Crystal & Space group & Case & Functional & Work function φ [eV] & experiment \\
\hline
Zr$_5$Al$_3$ & I4/mcm & (101) surface plane & r²SCAN & 3.7 & Zr5Al3 (phase not stated): work function 3 eV (1550 K, approximate) \\